First-principles data

| crystal | symmetry | system | theory | result |
|---|---|---|---|---|
| Ga3AlN2As2 | P3m1 | - | DFT-PBE | lattice parameter along the a axis 3.625 Å; lattice parameter c 12.13 Å; volumetric mass density 4.981 g/cm³; average nearest-neighbor distance 2.097 Å; d_min(N–first shell) 1.892 Å; maximum first-shell N–neighbour separation r_max 2.160 Å |
| ZrSe₂ | Fm3̄m | - | SevenNet-l3i5 (machine-learned potential) | formation enthalpy -1.08 eV/atom |
| β-Si₃N₄ | P6₃/m | (101̄0) plane strained biaxially by +2%, remaining dimensions unchanged | DFT-PBE | harmonic average of the effective mass of holes over crystal directions 1.037 mₑ; strain energy per atom 14.26 meV atom⁻¹; average in-plane stress (σxx + σyy)/2 (tensile > 0) 10.50 GPa |
| 1T-TiSe₂ | - | biaxial ε∥ = -1.2%, (0001) plane | PBE+D3(BJ) | lowest optical-branch frequency at the BZ center (negative for an imaginary mode) 140.7 cm⁻¹ |